Computed values

formula & symmetry & system & theory & remark & result \\
\hline
bismuth(V) fluoride (BiF$_{5}$) & I4/m, #87 & - & PBE+D3(BJ) & - & lowest zone-center optical phonon frequency (negative if imaginary) 96.76 cm^-1; mean high-frequency relative permittivity 2.679 \\
MgSiV$_{2}$O$_{8}$ & Amm2, #38 & - & PET-OMat-S (machine-learned potential) & - & lowest zone-center optical phonon frequency (negative if imaginary) -177.3 cm^-1 \\
TaMoIr$_{3}$Co$_{3}$ & Pm, #6 & - & MACE-MPA-0 (machine-learned potential) & - & lowest zone-center optical phonon frequency (negative if imaginary) 87.35 cm^-1 \\
Fe$_{7}$Mn & P$\bar{6}$m2, #187 & - & MEAM (force field) & - & lowest zone-center optical phonon frequency (negative if imaginary) 43.46 cm^-1 \\
In4PN3 & P-43m & - & PET-OMat-S (machine-learned potential) & - & lowest zone-center optical phonon frequency (negative if imaginary) 91.09 cm^-1 \\
ordered Sn$_{0.5}$Ge$_{0.25}$Si$_{0.25}$ & Pmm2, #25 & +1% biaxial strain in the (001) plane & GFN1-xTB (tight binding) & - & lowest zone-center optical phonon frequency (negative if imaginary) 12.26 cm^-1 \\
Si2CSn & Pmm2 & - & DFT (PBE) & - & lowest zone-center optical phonon frequency (negative if imaginary) 140.1 cm^-1 \\
platinum monosulfide (PtS) & P4$_{2}$/mmc, #131 & +3.6% shear strain between [110] and [001] & PET-OMAD-S (machine-learned potential) & - & lowest zone-center optical phonon frequency (negative if imaginary) 102.0 cm^-1 \\
wurtzite gallium(III) arsenide & - & +1.5% biaxial strain in the (0001) plane & GFN1-xTB (tight binding) & - & lowest zone-center optical phonon frequency (negative if imaginary) 48.02 cm^-1 \\
IrRu3 & Pm-3m & - & DFT (PBEsol) & - & lowest zone-center optical phonon frequency (negative if imaginary) 124.0 cm^-1 \\
Mo$_{2}$Ag$_{2}$Cu & I4mm, #107 & - & EAM (force field) & doubtful: it relaxed to a cell whose proportions differ from the given one's by over 8% & lowest zone-center optical phonon frequency (negative if imaginary) 72.08 cm^-1 \\
ordered Cd$_{0.25}$Zn$_{0.75}$O & C2/m, #12 & on the lattice of MgZn3O4 & DFT-LDA & - & lowest zone-center optical phonon frequency (negative if imaginary) 118.9 cm^-1 \\
gallium(II) telluride (GaTe) & - & isolated sheet, +1% biaxial strain in its plane & PET-MAD-S 1.6 (machine-learned potential) & - & lowest zone-center optical phonon frequency (negative if imaginary) 44.64 cm^-1 \\
ReO3-type tungstic oxide & - & +1.5% biaxial strain in the (001) plane, other dimensions held & DFT (PBEsol) & - & lowest zone-center optical phonon frequency (negative if imaginary) -343.9 cm^-1 \\
Pt$_{4}$Bi$_{7}$Sb & R3, #146 & - & SevenNet-l3i5 (machine-learned potential) & - & lowest zone-center optical phonon frequency (negative if imaginary) 29.68 cm^-1 \\
PtCoAl$_{4}$ & P4/mmm, #123 & - & DFT (PBEsol) & - & lowest zone-center optical phonon frequency (negative if imaginary) 109.7 cm^-1 \\